Calculated properties

Compound & Symmetry & Case & Method & Calculated energy band gap [eV] \\
\hline
Rh8Cu & No. 139 & (110) face, film 16.9 angstroms in thickness & r2SCAN meta-GGA & 0.00 \\
Mg2CdHgSeTe3 & No. 6 & - & WC & 0.86 \\
La6Ag5Al & - & (010) surface slab, ~8 Å slab cut parallel to {110} of the cubic parent structure, with Au occupying the outermost Ag sites & HSE12s & 0.00 \\
Ga5Ge & No. 65 & (010) face, film 11.9 angstroms in thickness & r2SCAN meta-GGA & 0.00 \\